Within LAK ΔSCF on r²SCAN geometries, a Ga atom (neighbours O at 1.83, 1.83 and 1.86 Å; H at 1.64 Å; nearest metal Zn at 3.09 Å; 1.64 Å from the defect) at an O vacancy holding two H (charge +2; as one H on metal and a hydroxyl; the missing O was bonded to 1 Ga and 2 Zn; nearest metals Ga at 2.1 Å, Zn at 2.2 Å, Zn at 2.5 Å, Zn at 3.3 Å and Ga at 3.9 Å) in amorphous InGaZnO4 of low density (5.53 g/cm³) (remark: not checked against measurements; a learned potential made the glass; without the cell's charged background, about 0.2 eV higher per unit of positive charge) is found to have a ΔBE(Ga 2p) relative to the Ga mean in the defect-free film of -0.06 eV.
Within transition-state theory on r²SCAN+rVV10, the reaction O-H* + Ru(EtCp)(dmpd) → O-Ru(dmpd)* + EtCpH (Ru(EtCp)(dmpd) = (2,4-dimethylpentadienyl)(ethylcyclopentadienyl)ruthenium) on methylated amorphous SiO$_2$ with 2.8 Si-CH$_3$/nm² and 1.4 OH/nm² (model of SiOCH) (1.45 nm² cell, gas at 10 Pa) (remark: this method missed its lab check on sticking probabilities; one patch of a glass that a learned potential made; the product can fall back, so it assumes a further step that takes 1 s; the slab may have a lower form; with estimated vibrations) is found to have a base-10 logarithm of the per-site net rate in s⁻¹ at 150 °C, assuming no competing reactions of -17.4, a base-10 logarithm of the per-site net rate in s⁻¹ at 250 °C, assuming no competing reactions of -16.8, a base-10 logarithm of the per-site net rate in s⁻¹ at 350 °C, assuming no competing reactions of -14.6 and a base-10 logarithm of the per-site net rate in s⁻¹ at 450 °C, assuming no competing reactions of -12.6.